- Ga₂GeTe₄ [P2₁]: r2SCAN+rVV10 computed energy gap 0.8 eV